Calculated properties

Compound & System & Functional & Remark & Result \\
\hline
dissociative ionization of gaseous Sb(NH2)3 by electron impact to give Sb(NH2)2 + NH2⁺ + 2 e⁻ & - & ωB97M-V//ωB97X-D3(BJ) & not checked against measurements & thermochemical threshold energy at 0 K 14.02 eV \\
V_O near an interface of HfO2/SiO2/Si(001) & 2.1 Å into the amorphous SiO2 from interface 2, the first interface of SiO2 with HfO2, at a site bonded to 2 Si, Fermi level at the VBM of Si, against O2 molecules & HISS & one site in one model; includes a wider rearrangement of the stack; not converged with the cell's size; not checked against measurements & formation energy (charge +1) 5.92 eV \\